Computed values

* amorphous HfO2 with 6.7 OH per nm², reaction [C6H6N]* + ZrCl4 → Cl* + [C6H6N]ZrCl3 at a full inhibitor layer of aniline (bound by aniline + OH* → C6H6N* + H2O; 4.2 per nm²), 1.19 nm² cell, gas at 10 Pa: transition-state theory on optB88-vdW//r2SCAN+rVV10 (remark: not checked against measurements; one patch of a glass that a learned potential made; with estimated vibrations) log10(k/s⁻¹) from the adsorbed state at 250 °C 1.1
* TiN(111) with a complete layer of O on the next layer's N sites and H on every third O, carrying the product of O-H* + WF6 → O-WF5* + HF, H2 adsorbed, surface cell area 0.93 nm²: r2SCAN+rVV10 Δμ per cell on adsorption (positive for positive end outward) 0.01 e Å, Δφ on adsorption -0.03 eV, vibrational zero-point term in the adsorption energy 0.05 eV, harmonic adsorption entropy at 250 °C and 1 bar -64 J/(mol K)
* a-SiO2 slab with 4.1 surface OH per nm², reaction [C4H12NSi]* + CoCp(CO)2 → [C4H12NSi]Co(C5H5)(CO)* + CO (CoCp(CO)2 = dicarbonyl(cyclopentadienyl)cobalt) at a full inhibitor layer of bis(dimethylamino)dimethylsilane (bound by SiMe2(NMe2)2 + H* → SiC4H12N* + C2H7N; 2.1 per nm²), surface cell area 1.45 nm²: HSE06-D3(BJ)//r2SCAN+rVV10 (remark: not checked against measurements; one patch of a glass that a learned potential made; the slab has a lower form) adsorbed-product state energy with respect to the isolated reactants 1.31 eV, net reaction energy with reactants and products at infinite separation 1.45 eV